First-principles data

At the PBE+D3(BJ) level, a neutral S interstitial in WMoS3Te (P3m1) (36-atom cell) (remark: doubtful: the cells may differ in a second way, such as a distortion that only some of them made, so their differences needn't come from the stated change) shows a maximum host-atom displacement of 1.440 Å.
At the DFT (PBEsol) level, neutral P_i in rhombohedral Al2PAs (R3m) (28-atom supercell under -1% (0001) biaxial strain ({111} of the parent cubic lattice)) shows a maximum host-atom displacement of 1.102 Å.
At the PBE+D3(BJ) level, a neutral S interstitial in TiSnS3Se (P3m1) (24-atom cell) shows a maximum host-atom displacement of 0.330 Å.
At the DFT (PBE) level, a neutral Ge-on-C antisite (next to 1 Si) in Sn2Si3C4Ge (P3m1) (40-atom cell) shows a maximum host-atom displacement of 0.475 Å.
According to DFT (PBEsol), neutral Rb_i in tetragonal RbH (I4/mmm) ((001)-oriented, in-plane biaxial strain of -2%, supercell size 32 atoms) has a maximum host-atom displacement of 0.657 Å.
According to DFT (PBE), neutral Sr_i in rhombohedral BaSrTi2O6 (R3m) (30 atoms/cell) has a maximum host-atom displacement of 1.113 Å.
At the DFT (PBE) level, a neutral Li interstitial in Hf2ZrTiO8 (Pm) (24-atom cell) shows a maximum host-atom displacement of 0.219 Å.
According to DFT (PBE), neutral Ti_i in monoclinic HfZrTi2O8 (Pm) (24 atoms/cell) has a maximum host-atom displacement of 0.471 Å.
According to DFT (PBEsol), neutral H_i in tetragonal BaSrBiCl (P4/mmm) (32 atoms/cell) has a maximum host-atom displacement of 0.407 Å.
At the PBE+D3(BJ) level, neutral Cu_i in trigonal Mo2Se3Te (P3m1) (24 atoms/cell) shows a maximum host-atom displacement of 0.119 Å.
According to DFT (PBEsol), neutral La_i in monoclinic La2LuYO6 (Pm) (30 atoms/cell) has a maximum host-atom displacement of 0.735 Å.
At the DFT (PBE) level, neutral Li_i in rhombohedral Sc3InO6 (R3) (40 atoms/cell) shows a maximum host-atom displacement of 0.384 Å.